DFT results

When La2Au6Al [P-3m1] (-0.8% uniaxial strain along [0001]) is calculated with r²SCAN, the N(E) within ~0.2 eV of E_F is 0.405 states/eV per atom, the strain energy is 0.241 meV atom⁻¹ and the uniaxial stress σ (positive in tension) is -0.521 GPa. When trigonal Si2Te3 [P-31m] is calculated with LAK, the N(E) within ~0.2 eV of E_F is 0.341 states/eV per atom. When orthorhombic B2CY [Pmma] is calculated with PBEsol+U, the N(E) within ~0.2 eV of E_F is 0.243 states/eV per atom. We ran r²SCAN on orthorhombic Ba3Ge2Si2 [Immm] ((001) in-plane biaxial strain of +2.25%) and found that its N(E) within ~0.2 eV of E_F is 0.518 states/eV per atom and its mean in-plane stress (negative in compression) is 1.942 GPa. We ran HSE06+D3(BJ) on monoclinic NbPtS2Se2 [Pm] and found that its N(E) within ~0.2 eV of E_F is 0.321 states/eV per atom. We ran rev-vdW-DF2 on tetragonal Pd3Sc2Y [P4/mmm] and found that its N(E) within ~0.2 eV of E_F is 0.693 states/eV per atom. When orthorhombic Al4CuNiRh2 [Amm2] is calculated with GGA-PBEsol, the N(E) within ~0.2 eV of E_F is 0.381 states/eV per atom, the arithmetic mean of the Voigt and Reuss shear moduli is 78.54 GPa, the Young's modulus (Voigt–Reuss–Hill average) is 205.7 GPa, the isotropic Poisson ratio (VRH) is 0.310, the longitudinal sound speed in the polycrystalline material is 6.344 km/s and the polycrystalline shear wave velocity is 3.331 km/s. We ran MS-PBEl on V2MoO6 [P-31m] (on the lattice of Nb2MoO6) and found that its N(E) within ~0.2 eV of E_F is 0.307 states/eV per atom, its spin polarization near E_F is 100 % and its largest atomic spin magnetic moment is 1.560 μ_B. When tetragonal AsBiLa2 [P4/mmm] is calculated with LDA+SOC, the N(E) within ~0.2 eV of E_F is 0.129 states/eV per atom. We ran r2SCAN+rVV10 on Al4GaN4As [I-4m2] (+3% uniaxial strain along [001], other dimensions held) and found that its N(E) within ~0.2 eV of E_F is 0.108 states/eV per atom, its strain energy is 7.689 meV atom⁻¹ and its uniaxial stress σ (positive in tension) is 6.613 GPa. When orthorhombic Ga2Te3 [Fmm2] is calculated with LDA, the N(E) within ~0.2 eV of E_F is 0.475 states/eV per atom. We ran revTPSS on tetragonal Ge2NiRu2 [I4mm] (remark: doubtful: the average over energy may be far from the value at the Fermi level itself, and can even change the other way) and found that its N(E) within ~0.2 eV of E_F is 0.892 states/eV per atom. When Sc4SSe5 [C2/m] is calculated with GGA-PBEsol, the N(E) within ~0.2 eV of E_F is 0.155 states/eV per atom. We ran HSEsol on orthorhombic IrMgSn2 [Cmcm] and found that its N(E) within ~0.2 eV of E_F is 0.225 states/eV per atom. We ran WC on tetragonal Ir7Ni [I4/mmm] (using the NiCu7 cell parameters) and found that its N(E) within ~0.2 eV of E_F is 0.861 states/eV per atom. We ran SCAN on tetragonal Ga4MnNi [P4/mmm] (using the MnNiSi4 cell parameters) and found that its N(E) within ~0.2 eV of E_F is 0.364 states/eV per atom, its spin polarization near E_F is -19.36 % and its largest atomic spin magnetic moment is 2.208 μ_B.